## aqueous wet-etch step in which HF breaks the Si-Br bond of Si(SiH₃)₃-Br (a cluster model for silicon previously etched with a halogen), 1 further explicit water, etchant at 1 mol/L, associative path
PBE0-D3(BJ)/SMD//B3LYP-D4 results
remark: this method missed its lab check; the change with temperature is unreliable; rough, as its top isn't a saddle
log10 of the Eyring rate per bond in s⁻¹ (80 °C, 1 mol/L of etchant): -2.5

## amorphous oxide with a metal composition of In:Ga:Zn = 1:3:2, O atom (bonded to 1 In and 2 Ga; 3.00 Å from the defect) at an O vacancy holding two H (charge 0; as two H on metals; the missing O was bonded to 2 In and 1 Ga; nearest metals In at 1.8 Å, Ga at 1.8 Å, In at 2.3 Å, Ga at 3.1 Å and Ga at 3.2 Å)
r²SCAN results
remark: such values missed their lab check; a learned potential made the glass
quadrupole coupling C_Q of ¹⁷O: 5.58 MHz
field-gradient asymmetry η: 0.47

## gaseous HfF(OH)3⁺, doublet, cation of: fluorotrihydroxohafnium
ωB97X-D3(BJ) results
Hf-F distance: 1.882 Å
shortest Hf-O distance (center to ligand): 1.874 Å
longest Hf-O distance (center to ligand): 2.017 Å
smallest F-Hf-O angle: 113 degrees
largest F-Hf-O angle: 118 degrees
smallest O-Hf-O angle: 68 degrees

## CH₃CH₂I/Co(0001)
rev-vdW-DF2 results
remark: this method missed its lab check
adsorption energy (negative if bound): -1.07 eV
formation energy (against CH4(g), HI(g) and H2(g)): 0.16 eV

## the gas-phase dissociative ionization e⁻ + (CH2SiH2)2 → C2H7Si2 (SMILES [CH]1[SiH2]C[SiH2]1) + H⁺ + 2 e⁻, parent molecule: 1,3-disilacyclobutane
PBE0-D3(BJ)//ωB97X-D3(BJ) results
remark: not checked against measurements
thermochemical threshold energy at 0 K: 17.69 eV

## GaN(0001), with OH on three in four of the top Ga atoms and H2O on the rest, band of the O-H stretch of hydrogen-bonded OH2 bonded to Ga (the highest in wavenumber of 5 such; one mode per cell), 1.0 nm² cell
GGA-PBEsol results
remark: not checked against measurements; the slab has an unscreened polarization field; rough, from few k-points
infrared intensity (per cell, summed over both in-plane directions): 1400 km/mol

## HCN(a) → CN(a) + H(a) on the Si-terminated (111) face of TiSi₂, Strukturbericht C54
harmonic transition-state theory on rev-vdW-DF2 results
remark: this method missed its lab check on barriers
log10 of the forward rate constant in s⁻¹ (200 °C): 0.2
log10 of the forward rate constant in s⁻¹ (300 °C): 2.5
log10 of the forward rate constant in s⁻¹ (400 °C): 4.2
log10 of the reaction probability per collision from the gas (300 °C): -0.6

## first transition state in SiO₂ etching by aqueous HF with H₃O⁺, modeled as Si-O bond breaking in the Si(OH)₂F-OSiH₃ cluster, 3 further explicit waters, etchant at 1 mol/L, its parts already together, associative path; at this point: Si-F forms and H transfer
ωB97M-V/SMD//B3LYP-D4 results
Si-O Wiberg bond order (bond to the leaving group): 0.73
intrinsic atomic orbital charge on the central Si: 1.98 e
intrinsic atomic orbital charge on the leaving O: -1.02 e
Si-F Wiberg bond order (forming bond): 0.18

## NdInO₃ crystallized in a perovskite lattice, stress-free, space group Pnma, pseudocubic axes a ≤ b ≤ c, single domain at 0 K and fixed strain
DFT-LDA results
lowest principal static permittivity: 17.8
middle principal static permittivity: 20.8
highest principal static permittivity: 23.9

## antipolar Pbca-HfO₂ with 3.12% of the host cations replaced by yttrium and 3.12% by niobium, stress-free, one quasi-random Hf30YNbO64 cell
HSE06 on r2SCAN+rVV10 geometries results
remark: not checked against measurements
highest filled level relative to the polar Pca21 phase's (aligned at the anions): -0.13 eV
lowest empty level relative to the polar Pca21 phase's (aligned at the anions): -0.03 eV

## rutile GeO2 (P42/mnm), N on O's site, in its lowest form at each charge
HSE results
remark: the supercell may bias an open shell's anisotropy; not checked against measurements
lowest principal value of the elastic dipole (positive if it expands the crystal) (charge 0): 2.4 eV
middle principal value of the elastic dipole (positive if it expands the crystal) (charge 0): 3.8 eV
highest principal value of the elastic dipole (positive if it expands the crystal) (charge 0): 4.4 eV

## reaction MoF₄(NH₂)⁺(g) → MoF₄⁺(g) + NH₂(g)
ωB97M-V//ωB97X-D3(BJ) results
remark: not checked against measurements
dissociation energy at 0 K: 2.92 eV

## CCCCC(ads) → CCC(ads) + C2(ads) on Ru(0001)
r2SCAN+rVV10//rev-vdW-DF2 results
remark: not checked against measurements
reaction energy (each species adsorbed separately): -0.30 eV

## rutile TiO₂ with 1 Sr_Ti and 1 V_O per 16-f.u. cell, lowest arrangement found, stress-free, space group Cm, the ideal rutile cell's axes a ≤ b
r2SCAN+rVV10 results
remark: not checked against measurements; the rutile cell is partly reconstructed; the rutile cell can't hold a distortion that may lower it; undoped rutile TiO2 comes out much too soft; includes local shifts around the defects
mean polar displacement of Ti along a: 0.000 Å
mean polar displacement of Ti along b: 0.000 Å
mean polar displacement of Ti along c: 0.050 Å

## S at the Σ9 (111)/(-1-15)[1-10] asymmetric tilt grain boundary in fcc Cu, substituting for Cu, 1.0 solute atoms per nm²
r2SCAN + Landauer transport results
remark: this method missed its lab check on pure metals' clean boundaries; a lower structure may exist; may not be converged
specific resistance added to the clean boundary's: 0.13 fΩ m²
specific resistance: 0.273 fΩ m²
mean electron reflection probability (incident from the (111) grain): 23.0 %
mean electron reflection probability (incident from the (-1-15) grain): 23.9 %
Landauer conductance per area: 0.8596 ×10¹⁵ S/m²

## rutile TiO₂ (P4₂/mnm, no. 136), gallium substituting for titanium, charge +1, spin 1, about Cs symmetry, nucleus: O with 3 Ti at 1.93 to 2.00 Å, 2.75 Å from the atom with the most spin, mean of 4 alike
HSE results
isotropic ¹⁷O hyperfine coupling a: -1.57 MHz
axial ¹⁷O hyperfine coupling b (A∥ = a + 2b): -1.77 MHz
quadrupole coupling eQVzz/h of ¹⁷O: 1.56 MHz
field-gradient asymmetry η: 0.80
net spin on the atom (in its Voronoi cell): 0.018 electrons
net s spin on the atom (in its PAW sphere): 0.001 electrons

## gas-phase DEA reaction WOCl + e⁻ → WCl⁻ + O
PBE0-D3(BJ)//ωB97X-D3(BJ) results
remark: not checked against measurements
thermochemical threshold energy at 0 K: 5.99 eV

## cation-deficient wurtzite Zn₀.₆₇Mg₀.₃₃O with 4.17% of cation sites vacant to compensate Y on 8.33% of cation sites, stress-free, one quasi-random Zn26Mg16Y4O48 cell
HSE results
remark: not checked against measurements
static permittivity perpendicular to c (at fixed strain): 8.36
static permittivity along c (at fixed strain): 10.57

## fluorinated monoclinic ZrO2(-111), with 18.0 F per nm², reaction ZrI* + F* + HI(g) → ZrI2* + HF(g) at a top Zr atom (originally bonded to already come out onto the surface, 6.4 Å from its site, and has 6 F), in a rebuilt form of the surface, 1.33 nm² cell
HSE06-D3(BJ)//r2SCAN+rVV10 results
remark: not checked against measurements; a state may be metastable; the surface has many rebuilt forms, and lower ones may exist; the surface is metastable, as it has a lower form
reaction energy of the ligand's uptake: 0.20 eV

## amorphous SiO₂ film surface with an areal OH density of 4.1/nm², reaction [C2H3O2]* + Hf(MeCp)2Me2 → Me* + [C2H3O2]Hf(MeCp)2Me (Hf(MeCp)2Me2 = dimethylbis(methylcyclopentadienyl)hafnium) at a full inhibitor layer of acetic acid (bound by AcOH + OH* → C2H3O2* + H2O; 3.4 per nm²), 1.45 nm² cell, gas at 10 Pa
transition-state theory on ωB97M-V//r2SCAN+rVV10 results
remark: not checked against measurements; an unconfirmed saddle; one patch of a glass that a learned potential made; the slab has a lower form; with estimated vibrations
Arrhenius activation energy of the reaction from the adsorbed state (250 °C): 1.43 eV
log10 of the rate constant of the reaction from the adsorbed state in s⁻¹ (250 °C): -1.4
log10 of the reverse rate constant in s⁻¹ (250 °C): -6.0
log10 of the reaction probability per collision (250 °C): -11.4

## amorphous In-Ga-Zn oxide (In:Ga:Zn = 2:3:1), Ga atom (neighbours O at 1.89, 1.90, 1.90 and 2.00 Å; H at 1.69 Å; nearest metal Ga at 2.87 Å; 1.69 Å from the defect) at an O vacancy holding one H (charge -1; as H on metal; the missing O was bonded to 1 In and 2 Ga; nearest metals Ga at 2.0 Å, In at 2.1 Å, Ga at 2.2 Å, Ga at 2.6 Å and Ga at 3.4 Å)
LAK on r2SCAN geometries results
remark: such values missed their lab check; a learned potential made the glass; it may ionize in a larger cell; metals trap two of the electrons, and in HSE06 such forms are almost never as stable as charge +1
quadrupole coupling C_Q of ⁷¹Ga: 18.2 MHz
field-gradient asymmetry η: 0.32

## 4H-SiC (P63mc) doped with nitrogen to 1.0×10²¹ cm⁻³ (2.08% of the carbon sites), periodic array of neutral dopants, site beside 4 Si (quasi-cubic), at the undoped r2SCAN lattice, site symmetry 3m, no spin-orbit coupling
LAK on r2SCAN geometries results
remark: not checked against measurements; another form is close in energy, and other methods may prefer it
dopant scattering potential for electrons (rms matrix element times cell volume, between states 1.18 Å⁻¹ apart and 0.00 eV from the band edge): 64 eV Å³

## layered hexagonal AlN alloyed with Y (16.7% of the cation sublattice), flat layers imposed, clamped to the wurtzite phase's (0001) plane at -2% biaxial strain, one quasi-random Al40Y8N48 cell
r²SCAN results
remark: the same calculation in HSE06 missed its lab check
calculated band gap (counting any defect levels): 3.2 eV

## KCu₄Se₃ (P4/mmm, no. 123), r2SCAN structure
r2SCAN + SOC + Boltzmann transport with a constant mean free path results
remark: the same calculation in r2SCAN missed its lab check; so anisotropic that a polycrystal's value can lie far from the mean
ordinary weak-field Hall coefficient at 295 K (negative if electron-like) (field along a): 12.4 ×10⁻¹⁰ m³/C
ordinary weak-field Hall coefficient at 295 K (negative if electron-like) (field along c): 5.97 ×10⁻¹⁰ m³/C
ordinary weak-field Hall coefficient at 295 K (negative if electron-like) (averaged over directions): 10.3 ×10⁻¹⁰ m³/C